Computed values

TlHSiF<sub>6</sub> in P1, no. 1 by HSE → calculated smallest direct gap 7.127 eV
AlB<sub>4</sub>N<sub>3</sub>P<sub>2</sub> in R3m, no. 160, -3% biaxial strain in the (0001) plane, other dimensions held by r2SCANh → calculated smallest direct gap 2.040 eV
SiBr3 in R-3, at 2 GPa by HSE06+D3 → calculated smallest direct gap 5.346 eV
BaMgAsF in P4/nmm, no. 129 by HSE → calculated smallest direct gap 2.199 eV